N vacancy close to the Si(001)/Si2N2O interface (0.2 Å deep in Si, measured from interface 1) was studied in HISS (remark: one site in one model; shallow levels aren't counted; the defect moves or rebonds away from this site), where its stable charge with the Fermi level at the VBM of Si equals 1 e and its stable charge with the Fermi level at the CBM of Si equals -1 e.
Within DFT-HSE06, interstitial H near the interface of ZrO2/SiO2 on Si(001) (interface 2, first SiO2/ZrO2 contact, site 4.9 Å inside a-ZrO2, coordinated by 1 O at q = +1, by 3 Zr at q = -1) (remark: one site in one model; shallow levels aren't counted) is found to have a stable charge with the Fermi level at the VBM of Si of 1 e and a stable charge with the Fermi level at the CBM of Si of -1 e.